With r2SCAN, we obtain for W3MoO12 (P4/mmm, tetragonal) a formation energy of -2.21 eV per atom.